DFT results

r²SCAN molecular dynamics predicts that the recoil ejection of AlF from the surface of fluorinated α-Al2O3(0001), with 5.1 terminal F and 5.1 bridging F per nm² (kick along the outward normal to the group AlF as a whole, which has 2 Al-O and 1 Al-F bonds to the surface and whose Al lies 1.61 Å below the highest atom, 1.37 nm² cell at 0 K, one trajectory after a recoil of 14.15 eV) has a maximum retarding force on the recoiling AlF fragment of 7.45 eV/Å, a Δz of AlF at F_max of 0.940 Å, an emission angle θ with respect to the surface normal as the AlF comes clear of 18 degrees, an in-plane centre-of-mass kinetic energy of the AlF group as it comes free of 0.20 eV, an internal kinetic energy E_kin,int of AlF on clearing the surface of 0.18 eV and a slab kinetic energy as AlF clears the surface of 0.99 eV.